r²SCAN+rVV10 run on Ba4PBiO in I4mm, neutral P vacancy, 35-atom cell (remark: doubtful) finished: total spin moment per cell = 0.250 Bohr magnetons, maximum local spin moment = 0.030 Bohr magnetons
vdW-DF-cx run on Ga5InS6 in P3m1, trigonal, Cd(In), site fraction 1/4 (remark: doubtful: the moment doesn't fit the electron count, so bands are partly filled on this k-mesh) finished: total spin moment per cell = 0.899 Bohr magnetons, maximum local spin moment = 0.078 Bohr magnetons
LDA run on TaCa2Na3O6 in Fddd, orthorhombic, Cl(O) (site 1 of 2), site fraction 1/12 finished: total spin moment per cell = 0.906 Bohr magnetons
EV93 run on Ca4N2BrI in R-3m, rhombohedral, O(Br), site fraction 1/4 (remark: doubtful) finished: total spin moment per cell = 1.006 Bohr magnetons, maximum local spin moment = 0.339 Bohr magnetons
MGGAC run on LiB6C in Amm2, orthorhombic, Mg(Li), site fraction 1/8 (remark: doubtful) finished: total spin moment per cell = 0.247 Bohr magnetons, maximum local spin moment = 0.037 Bohr magnetons
GAM run on trirutile Ta2ZnO6, Cd(Ta), site fraction 1/8 finished: total spin moment per cell = 2.91 Bohr magnetons, maximum local spin moment = 0.335 Bohr magnetons
PBEsol run on AlIn2N3 in R3, rhombohedral, neutral V(Al) (site 1 of 2), supercell of 24 atoms finished: total spin moment per cell = 3 Bohr magnetons, maximum local spin moment = 0.558 Bohr magnetons
r²SCAN+D3(BJ)-ATM run on ScInGa2O6 in Cm, N substituting for O (next to 3 Ga), 1 in 18 finished: total spin moment per cell = 1 Bohr magnetons, maximum local spin moment = 0.732 Bohr magnetons
r2SCAN run on CdV2Br6, neutral vanadium-on-bromine antisite defect (next to 3 V) in a sheet, supercell of 27 atoms (remark: not the ground state; doubtful) finished: total spin moment per cell = 12 Bohr magnetons, maximum local spin moment = 2.752 Bohr magnetons
r2SCAN run on TiBaO3 in Amm2, orthorhombic, Mo(Ti), site fraction 1/8 finished: total spin moment per cell = 2 Bohr magnetons
vdW-DF2 run on coesite (SiO2) in C2/c, Bi substituting for Si (site 2 of 2), 1 in 8 finished: total spin moment per cell = 1 Bohr magnetons, maximum local spin moment = 0.216 Bohr magnetons
TASK run on Al2Ga4PAs5 in Pm, monoclinic, neutral V(Al) (site 2 of 2), supercell of 24 atoms (remark: doubtful: the moment doesn't fit the electron count, so bands are partly filled on this k-mesh) finished: total spin moment per cell = 0.840 Bohr magnetons, maximum local spin moment = 0.165 Bohr magnetons
PBEsol run on VAgSrO4 in P21/m, monoclinic, neutral Vac(Sr), supercell of 28 atoms finished: total spin moment per cell = 0.000 Bohr magnetons, maximum local spin moment = 0.185 Bohr magnetons
r2SCAN run on BaNi2As2O8 in R-3, Ge substituting for As, 1 in 8 finished: total spin moment per cell = 15 Bohr magnetons, maximum local spin moment = 1.676 Bohr magnetons
r²SCAN+rVV10 run on RhNiF6 in P312, trigonal, neutral H(i), supercell of 24 atoms finished: total spin moment per cell = 8 Bohr magnetons, maximum local spin moment = 1.805 Bohr magnetons
vdW-DF2 run on GaInSTe in P-6m2, hexagonal, Sb(Te), site fraction 1/8 (remark: doubtful: the moment doesn't fit the electron count, so bands are partly filled on this k-mesh) finished: total spin moment per cell = 0.724 Bohr magnetons, maximum local spin moment = 0.129 Bohr magnetons
AM05 run on LaAg3Sb2 in P-3m1, neutral La-on-Ag antisite (6-fold site), 36-atom cell (remark: doubtful) finished: total spin moment per cell = 0.014 Bohr magnetons, maximum local spin moment = 0.001 Bohr magnetons
vdW-DF-cx run on CrKO2 in P63/mmc, hexagonal, neutral V(O), supercell of 32 atoms (remark: not the ground state) finished: total spin moment per cell = 24 Bohr magnetons, maximum local spin moment = 2.801 Bohr magnetons
TM run on AlScO3 perovskite, Co(Sc), site fraction 1/8 finished: total spin moment per cell = 4 Bohr magnetons, maximum local spin moment = 2.935 Bohr magnetons
LAK run on MgSnN2 in I-42d, Ga substituting for Sn, 1 in 8 (remark: doubtful: the moment doesn't fit the electron count, so bands are partly filled on this k-mesh) finished: total spin moment per cell = 0.627 Bohr magnetons, maximum local spin moment = 0.088 Bohr magnetons
r²SCAN+D3(BJ) run on Li5HF4 in R-3m, rhombohedral, O(F) (site 1 of 2), site fraction 1/16 finished: total spin moment per cell = 1 Bohr magnetons, maximum local spin moment = 0.401 Bohr magnetons
LDA run on ilmenite-type TiZnO3, Ni(Zn), x_Ni = 25% finished: total spin moment per cell = 2 Bohr magnetons, maximum local spin moment = 1.471 Bohr magnetons
DD-r²SCANH run on Cd6SSe2Te3 in C222, Sb substituting for Se, 1 in 4 (remark: doubtful) finished: total spin moment per cell = 1 Bohr magnetons
TASK run on monazite-type CaSeO4 in P21/c, monoclinic, F(O) (site 4 of 4), site fraction 1/16 finished: total spin moment per cell = 0.999 Bohr magnetons, maximum local spin moment = 0.259 Bohr magnetons
r2SCAN run on FeSO4 in Pnma, orthorhombic, neutral Li(i), supercell of 48 atoms finished: total spin moment per cell = 31 Bohr magnetons, maximum local spin moment = 3.445 Bohr magnetons
r2SCAN run on OsYRa2O6 in I4/mmm, tetragonal, neutral V(Ra), supercell of 40 atoms (remark: not the ground state) finished: total spin moment per cell = 10 Bohr magnetons, maximum local spin moment = 1.317 Bohr magnetons
PBEsol run on ScKS2 in R-3m, rhombohedral, As(S), site fraction 1/14 (remark: doubtful: the moment doesn't fit the electron count, so bands are partly filled on this k-mesh) finished: total spin moment per cell = 0.561 Bohr magnetons, maximum local spin moment = 0.211 Bohr magnetons
PBEsol run on MgZrCo in Cmcm, neutral Zr vacancy, 36-atom cell (remark: doubtful) finished: total spin moment per cell = 1.862 Bohr magnetons
AM05 run on InLaO3 in P63/mmc, hexagonal, Sr(La), site fraction 1/6 finished: total spin moment per cell = 0.986 Bohr magnetons, maximum local spin moment = 0.081 Bohr magnetons
DD-PBE0 run on GeS2 in P42/nmc, Bi substituting for Ge, 1 in 8 (remark: doubtful) finished: total spin moment per cell = 0.500 Bohr magnetons, maximum local spin moment = 0.090 Bohr magnetons
r²SCAN+D3(BJ)-ATM run on AlGaCu2Se4 in I-42m, tetragonal, Sn(Al), site fraction 1/5 finished: total spin moment per cell = 0.926 Bohr magnetons, maximum local spin moment = 0.129 Bohr magnetons
r2SCAN run on RbMnI3 in P-1, neutral Li interstitial, 30-atom cell finished: total spin moment per cell = 1 Bohr magnetons, maximum local spin moment = 4.229 Bohr magnetons